- cadmium indium tin oxide (CdIn₂SnO₆) (#146), neutral cadmium-on-indium antisite defect (site 2 of 2), 30-atom cell, from the pure elements: LDA (remark: doubtful: it includes the strain energy of another functional's geometry) defect formation enthalpy ΔHf 3.02 eV
- ordered In₀.₂₅Al₀.₇₅As₀.₅Sb₀.₅ (#115), neutral vacant aluminum site (next to 2 As and 2 Sb), 32-atom cell, from the pure elements: r2SCAN+SOC (remark: doubtful: it includes the strain energy of another functional's geometry) defect formation enthalpy ΔHf 3.33 eV
- ordered Sn₀.₂₅Si₀.₂₅Ge₀.₅ (#115), neutral tin-on-silicon antisite defect, 32-atom cell, from the pure elements: r2SCAN+rVV10 defect formation enthalpy ΔHf -0.02 eV
- LiFeSiO₄ (#7), neutral vacant oxygen site (site 3 of 4), 28-atom cell, from the pure elements: WC (remark: doubtful: it includes the strain energy of another functional's geometry) defect formation enthalpy ΔHf 5.31 eV
- zirconium niobium nitride (Zr₄NbN₅) (#166), neutral vacant nitrogen site (site 3 of 3), 30-atom cell, from the pure elements: PBEsol defect formation enthalpy ΔHf 3.42 eV
- RhSn4 (C2/m), neutral Sn vacancy, 30-atom cell, Rh-rich: HSE06 (remark: doubtful: it includes the strain energy of another functional's geometry) defect formation enthalpy ΔHf 0.99 eV
- BaP₂O₄H₄ (#68), neutral copper interstitial, 44-atom cell, from the pure elements: SevenNet-l3i5+D3(BJ) (machine-learned potential) (remark: doubtful) defect formation enthalpy ΔHf 1.73 eV
- La4Pt (I4/m), neutral O interstitial, 25-atom cell, from the pure elements: r2SCAN+D3(BJ)-ATM defect formation enthalpy ΔHf -5.70 eV